Simulation summary

Q: What does Boltzmann equation in the hybrid HSE06 give for OsSbS (Fdd2) (temperature: 300)?
A: The orientationally averaged κ_ph at T = 300 K from the BTE with HSE06 force constants is 28.45 W/m-K, the lattice contribution to the thermal conductivity at 300 K, minimized over direction (Boltzmann equation, HSE06 hybrid functional) is 24.00 W/m-K, the κ_L,max/κ_L,min at 300 K (HSE06, BTE) is 1.34, the avg. phonon linewidth/frequency (300 K, BTE, HSE06) is 0.33 % and the off-diagonal share of the lattice thermal conductivity at 300 K in an HSE06 BTE calculation is 0.58 %.